Simulation summary

| crystal | case | method | remark | mean static electronic polarizability [Å³] |
|---|---|---|---|---|
| gaseous PMe2(NiPr2) | name: (diisopropylamino)dimethylphosphine | ωB97M-V without VV10//ωB97X-D3(BJ) | not checked against measurements | 20.0 |